DFT results

Cu2ZnO4 (R3m) by r2SCAN meta-GGA → calculated band gap 0.00 eV
PoBr (C2/m) by HSE06 hybrid DFT → calculated band gap 1.00 eV
Cs2NdTbS4 (P-3m1) by HSE06 hybrid DFT (remark: 4f levels left out) → calculated band gap 3.03 eV
Cs2PbF6 (P-3m1) by HSE06 hybrid DFT → calculated band gap 5.80 eV
MgZrO3 (Pnma) by HSE06 hybrid DFT → calculated band gap 5.65 eV
CsTl2Cu2F7 (Immm) by HSE06 hybrid DFT → calculated band gap 3.62 eV
BiIn2GaS6 (C2/c) by HSE06 hybrid DFT → calculated band gap 2.20 eV
Fe3S4 (triiron tetrasulfide) (P-1) by HSE06 hybrid DFT → calculated band gap 0.00 eV
KRaVS4 (P21/m) by HSE06 hybrid DFT → calculated band gap 2.53 eV
LiAgCu2Br4 (I-42m) by HSE06 hybrid DFT → calculated band gap 2.73 eV
MgNiP2O7 (P-1) by r2SCAN+U → calculated band gap 3.84 eV
CsBiSiO4 (P2_1/m) by HSE06 hybrid DFT → calculated band gap 4.86 eV
Cs2Pb3 (C2/c) by HSE06 hybrid DFT → calculated band gap 0.21 eV
ZrGe3 (Cmcm) by r2SCAN meta-GGA → calculated band gap 0.00 eV
Ba2Pd5Si4 (Fmmm) by r2SCAN meta-GGA → calculated band gap 0.00 eV
CsLi2SeBr (I4mm) by r2SCAN+rVV10 → calculated band gap 3.77 eV